## B2 ScAl (space group Pm-3m, #221), (211) facet
r2SCAN results
surface energy: 1.50 J/m2

## Ba<sub>2</sub>NiZn (space group R3m, #160), (0001) facet
r2SCAN+rVV10 results
surface energy: 0.30 J/m2

## spinel magnesium cobaltite, (210) facet, NM calculation
r2SCAN results
remark: may be polar
surface energy: 2.39 J/m2

## Ni<sub>2</sub>PdP (space group Cmcm, #63), (130) facet, NM calculation
r2SCAN results
surface energy: 1.55 J/m2

## Ba<sub>3</sub>Ga<sub>4</sub>O<sub>9</sub> (space group P-1, #2), (101) facet
r2SCAN results
surface energy: 0.79 J/m2

## MnFeCo2 (space group P4/mmm), (110) surface
r2SCAN results
surface energy: 2.55 J/m2

## CaAl2Ge2O8 (space group P-3), (0001) surface
r2SCAN results
surface energy: 0.86 J/m2

## InSiS<sub>3</sub> (space group P1, #1), (100) facet
r2SCAN results
surface energy: 0.35 J/m2

## Mg3Ni3MnO8 (space group C2/m), (20-1) surface
r2SCAN+U results
surface energy: 1.16 J/m2

## SiI<sub>2</sub>Br (space group Pnma, #62), (201) facet
r2SCAN+rVV10 results
surface energy: 0.11 J/m2

## CoSn (space group P213), (100) surface, no spin
PBEsol results
remark: perhaps lowered by a distortion
surface energy: 1.23 J/m2

## KSc<sub>2</sub>F<sub>7</sub> (space group Cmmm, #65), (110) facet
r2SCAN results
surface energy: 0.37 J/m2

## ThCo<sub>2</sub>Sn<sub>2</sub> (space group P4/nmm, #129), (103) facet
r2SCAN results
surface energy: 1.19 J/m2

## ScSbTe<sub>3</sub> (space group R3m, #160), (0001) facet
r2SCAN+rVV10 results
surface energy: 0.25 J/m2

## Y<sub>3</sub>Si (space group Pnma, #62), (021) facet
r2SCAN results
surface energy: 1.16 J/m2

## Hg3BeTe4 (space group I-42m), (102) surface
r2SCAN+rVV10 results
surface energy: 0.31 J/m2

## lanthanum zirconium oxide pyrochlore, (110) facet
r2SCAN results
surface energy: 1.34 J/m2

## Ti<sub>4</sub>AgC<sub>3</sub> (space group P6<sub>3</sub>/mmc, #194), (0001) facet
r2SCAN results
surface energy: 1.18 J/m2

## CuBSeS (space group Cc, #9), (221) facet
r2SCAN results
surface energy: 0.41 J/m2

## Ca2Cu2Si (space group C2/c), (100) surface
r2SCAN results
surface energy: 0.89 J/m2

## Fe<sub>3</sub>Co<sub>5</sub> (space group Cmmm, #65), (010) facet
r2SCAN results
surface energy: 2.54 J/m2

## Sr<sub>6</sub>ZrO<sub>8</sub> (space group Fm-3m, #225), (111) facet
r2SCAN results
surface energy: 1.23 J/m2

## Bi<sub>2</sub>O<sub>2</sub>(SO<sub>4</sub>) (space group C2/c, #15), (310) facet
r2SCAN results
surface energy: 0.50 J/m2

## potassium tetrathiomolybdate(VI) (K<sub>2</sub>MoS<sub>4</sub>) (space group Pnma, #62), (010) facet
r2SCAN+rVV10 results
surface energy: 0.25 J/m2